{"formula": "Ca4GeSb", "sg": "P4/mmm", "xc": "r2SCAN", "ΔE_f [eV/atom]": -0.87}